Computed values

Task: estimate the DFT-PBEsol result for rhombohedral ZnPbSeTe in R3m.
Answer: calculated band gap 0.72 eV

Q: What does HSE06@PBE give for GeSi5N8 in Pm (-1% uniaxial strain along [010])?
A: The calculated band gap is 5.56 eV.

Task: estimate the revTPSS result for monoclinic ordered Sn1.5Si1.5N4 in Pm.
Answer: calculated band gap 1.53 eV

Q: What does PBE+rVV10L give for rhombohedral CdSiSeTe2 in R3m?
A: The calculated band gap is 0.00 eV.